NaLiIn2O4 [I-4]; SCAN+rVV10 (remark: doubtful: the cell and its end members may not have kept one structure); mixing enthalpy with respect to I-42d NaInO2 and I-42d LiInO2 20.88 meV/atom